First-principles data

At the r²SCAN+rVV10 level, monoclinic C6H18I2N2 [No. 14] shows a mean electron mass of 0.93 electron masses.
At the r²SCAN+rVV10 level, rhombohedral InSiTe [No. 166] shows a mean electron mass of 0.17 electron masses.
According to r²SCAN+rVV10, cubic AmBr6Cs2Li [No. 225] has a mean electron mass of 4.30 electron masses.
According to r²SCAN+rVV10, KMgAsO4·6H2O [Pmn21] has a mean electron mass of 0.52 electron masses.
At the r²SCAN+rVV10 level, cubic HPoRb3 [No. 221] shows a mean electron mass of 0.33 electron masses.
According to r2SCAN meta-GGA, hexagonal Ba3NdO9Ru2 [No. 176] has a mean electron mass of 1.80 electron masses.
At the r2SCAN meta-GGA level, Cs3Au2Br [P4/mmm] shows a mean electron mass of 0.47 electron masses.
According to r2SCAN meta-GGA, monoclinic AgBaCrSe3 [No. 11] has a mean electron mass of 2.20 electron masses.
According to r2SCAN meta-GGA, orthorhombic O9Sb3Y [No. 63] has a mean electron mass of 0.38 electron masses.
According to r²SCAN+rVV10, monoclinic Cl2Se2Th [No. 12] has a mean electron mass of 0.47 electron masses.
At the r²SCAN+rVV10 level, orthorhombic AuKTe3U [No. 63] shows a mean electron mass of 2.30 electron masses.
According to r2SCAN meta-GGA, orthorhombic AlInMnS4 [No. 74] has a mean electron mass of 0.34 electron masses.
At the r2SCAN meta-GGA level, cubic Cu6Se8VW [No. 216] shows a mean electron mass of 2.90 electron masses.
According to r2SCAN meta-GGA, monoclinic Bi10Mo3O24 [No. 5] has a mean electron mass of 3.90 electron masses.
At the r²SCAN+rVV10 level, monoclinic Ba2(ClO2)4·7H2O [No. 15] shows a mean electron mass of 7.30 electron masses.
According to r²SCAN+U+rVV10, trigonal Br6MnNaY [No. 163] has a mean electron mass of 2.40 electron masses.